Simulation summary

rev-vdW-DF2 predicts that RhCl(CO)2 on Al/Rh-terminated RhAl(110) with 5.9 preadsorbed CH3 per nm² (surface cell area 1.01 nm²) (remark: it may split as it lands) has a shortest bond from adsorbate Rh to surface Al of 2.50 Å, a shortest bond from adsorbate Rh to surface Rh of 2.75 Å, a shortest bond from adsorbate C to surface Rh of 2.04 Å, a shortest bond from adsorbate Cl to surface Al of 2.38 Å, a longest Rh-C bond length within the adsorbate of 1.95 Å and a longest C-O bond length within the adsorbate of 1.19 Å.